First-principles data

- amorphous InGaZnO4, O atom (neighbours Ga at 1.89 Å (which has 4 O), Zn at 1.98 Å (4 O), Zn at 2.07 Å (4 O), In at 2.24 Å (5 O); 3.23 Å from the defect) at an O vacancy (charge +2; the missing O was bonded to 1 In, 1 Ga and 1 Zn; nearest metals Zn at 2.0 Å, Ga at 2.3 Å, In at 2.5 Å, Ga at 3.1 Å and Ga at 3.3 Å): r²SCAN with a full core hole (remark: such values missed their lab check; a learned potential made the glass) O K-edge XANES onset shift (same atom, with defect minus without) 0.30 eV, O K-edge absorption centroid shift relative to the same atom without the defect 0.02 eV